## C5H3CuN5O2 in C2/c
r2SCAN+rVV10 results
bulk interlayer spacing: 6.29 angstrom
nearest atom-pair distance across the interlayer gap: 2.44 angstrom

## Li2ScIO6 in R3, interstitial O, in equilibrium with the phases into which the crystal would decompose
r2SCAN with HSE06 band edges results
defect formation energy at mid-gap: 2.53 eV

## LaFe2Al8 in Pbam, (010) surface, ending in Al over LaAl
r2SCAN meta-GGA results
mean of the two principal surface stresses (tension positive): 0.9 N/m

## LaTa3O9 in Pnma, tantalum self-interstitial (Ta_{i})
DD-RSH-CAM results
(5+/3+) transition level above the valence band: 3.47 eV
(5+/3+) transition level below the conduction band: 1.82 eV

## cuprous aluminum tetrabromide in P-42c, oxygen replacing bromine (O_{Br}), in equilibrium with the host's decomposition products
r2SCAN+rVV10 with HSE06 band edges results
defect formation energy ΔH_D,q (q = +1, E_F = E_V): 2.36 eV
defect formation energy ΔH_D,q (q = 0, E_F = E_V): 2.74 eV
defect formation energy ΔH_D,q (q = -1, E_F = E_V): 4.37 eV

## titania(B), hydrogen interstitial defect (H_{i})
r2SCAN with HSE06 band edges results
remark: further charges may be stable
emission linewidth at 300 K for hole capture by the 0 charge state: 0.56 eV

## Dy3AgGeS7 in P6_3, strontium replacing silver (Sr_{Ag})
r2SCAN with HSE06 band edges results
remark: 4f levels left out
(+/−) transition level above the valence band: 2.39 eV
(+/−) transition level below the conduction band: 0.54 eV

## (1 1 0)-oriented Sr2GeN2 surface in P4_2/mbc, top layer Ge, then Sr
r2SCAN meta-GGA results
Ge surface-atom displacement along the outward normal, referenced to the slab center: 0.02 angstrom